Calculated properties

Crystal  Space group  Case  Method  Remark  Result
Ni(tmeda)Cl2 adsorbed on Ni/Si-terminated NiSi(111) precovered with 3.9 I per nm²  -  1.54 nm² cell, tmeda: tetramethylethylenediamine  optB88-vdW//rev-vdW-DF2  the same calculation in rev-vdW-DF2 missed its lab check on clean surfaces  E_ads (negative if bound) -1.81 eV
indium gallium zinc oxide  P2/m  pair made of a Si dopant on a Ga site and an In-site vacancy (Si_Ga–V_In), ordered cation arrangement, at the In site with 6 O nearest neighbours, mean distance 2.19 Å, net magnetization 2 μB in charge state +2 and 1 μB in charge state +1  HISS  the same atoms are lower as another defect; such values missed their lab check  FWHM at 0 K of the luminescence from electron capture by a centre of charge +2 0.53 eV
H/Ir(100) with 6.8 H atoms nm⁻² adsorbed on the originally clean surface  -  1.18 nm² surface cell  rev-vdW-DF2//r2SCAN+rVV10  r2SCAN+rVV10 missed its lab check on level shifts  modification-induced work function change, ΔΦ -0.02 eV
amorphous 1:3:6 indium-gallium-zinc oxide  -  Zn atom (with a share of the trapped electrons; neighbours O at 1.95, 2.01 and 2.04 Å; nearest metal In at 2.60 Å; 4.8 Å from the defect) at interstitial H (charge -1; as a hydroxyl; nearest metals Ga at 2.5 Å, Zn at 2.7 Å, Ga at 2.8 Å, Zn at 2.9 Å and In at 2.9 Å)  r²SCAN  not checked against measurements; a learned potential made the glass; metals trap two of the electrons, and in HSE06 such forms are almost never as stable as charge +1; includes a lasting rearrangement of the glass; without the cell's charged background, about 0.2 eV higher per unit of positive charge; with the core hole its sign may differ  initial-state chemical shift of the Zn 1s binding energy from its mean in the defect-free film 0.72 eV; initial-state contribution to the Zn 1s binding energy shift, referenced to the same atom with no defect present 0.69 eV
the reaction HCOOH* → COOH* + H* on Ru(0001) precovered with 1.3 chd per nm²  -  1.59 nm² cell, chd: 1,3-cyclohexadiene  rev-vdW-DF2  this method missed its lab check on clean surfaces' barriers; the search may have missed a lower arrangement of the layer; the clean surface's cell may differ in width  ΔΔE_TS (covered − clean, each vs. gas phase) 0.01 eV
niobium trialuminide  I4/mmm  W in solid solution, chemical potentials bounded by the elemental phases or spontaneous vacancy formation, competing compounds not considered  RPBE on r2SCAN geometries  the same calculation in r2SCAN missed its lab check; this route is in doubt  equilibrium activation energy for diffusion by the Al vacancy mechanism, relative to its most stable site (Nb-rich limit) 2.66 eV; equilibrium activation energy Q for diffusion via Al vacancies in the Al-rich limit, measured from its lowest-energy site 5.45 eV
atomic Cl adsorbed on Al-terminated NiAl(100)  -  -  detailed balance with unit sticking on rev-vdW-DF2  this method missed its lab check on binding energies  lg(k_des/s⁻¹) at T = 200 °C -31.3; lg(k_des/s⁻¹) at T = 300 °C -23.4; lg(k_des/s⁻¹) at T = 400 °C -17.8
cleavage of the Ge–Si bond by aqueous NH2O⁻ in the Ge(SiH3)3-SiH3 cluster model of SiGe  -  3 more waters included explicitly, 1 mol dm⁻³ etchant, proceeds directly with no adduct  LC-ωPBE-D3(BJ)/SMD//B3LYP-D4  this method missed its lab check; the change with temperature is unreliable; rough, as its top isn't a saddle; ωB97M-V's barriers for Ge and SiGe are far above those from measured etch rates  log10 k (Eyring, per bond, k in s⁻¹, 80 °C, 1 M etchant) -12.3
substrate-free Hf0.5Zr0.5O2 film 6 cation layers thick, cut parallel to the (101) plane of the tetragonal P42/nmc crystal  -  indexed on a 3.6 × 3.6 × 5.2 Å cell, Hf and Zr in alternate planes, bare, 2 Nd for Hf and 1 O vacancy per 45 Å² cell, dopants in the second cation layer  one-shot HSE06 on r2SCAN+rVV10 orbitals and geometries  not checked against measurements; the doped film is only metastable; the k-mesh can miss a band edge; 4f levels left out  ionization energy of the surface near the dopants 6.59 eV; ionization potential on the side away from the dopants 7.90 eV; electron affinity (EA) at the face closest to the dopants 1.60 eV; electron affinity of the far surface 2.90 eV; calculated band gap (counting any surface states) 5.0 eV
amorphous In-Ga-Zn oxide (In:Ga:Zn = 3:2:1)  -  In atom (bonded to 5 O; to 6 O without the defect; 2.14 Å from the defect) at an O vacancy (charge 0; the missing O was bonded to 3 In and 1 Ga; nearest metals In at 1.9 Å, In at 2.1 Å, In at 2.4 Å, Ga at 2.4 Å and Ga at 3.7 Å)  r²SCAN  such values missed their lab check, which had only other elements; a learned potential made the glass; it may ionize in a larger cell  ¹¹⁵In quadrupolar coupling constant C_Q 225 MHz; EFG asymmetry parameter η 0.87
decomposition of Si3H8* to SiH3SiH2* + SiH3* on Si-terminated TaSi2(10-12) with an overlayer of 11.8 Si atoms nm⁻²  -  surface cell area 1.53 nm²  RPBE//rev-vdW-DF2  it binds differently on the clean surface; the clean surface's value is doubtful  ΔΔE_TS (covered − clean, each vs. gas phase) 1.53 eV
hydroxylated monoclinic ZrO2 (-111) facet with 4.5 μ-OH groups per nm²  -  surface Zr atom (bonded to 6 O, and to Cl of the adsorbate; 1.3 Å below the adsorbate-free surface's top heavy atom) beside the adsorbed product of the step O-H* + AlMe2Cl → O-AlMeCl* + CH4, θ = 0.75 nm⁻²  HSE06 ΔSCF on r2SCAN+rVV10 geometries  its lab check passed, but had no case like this; the product may have lower forms; less sure for a transition metal in a compound  XPS chemical shift of Zr 3d5/2 from the substrate component 0.44 eV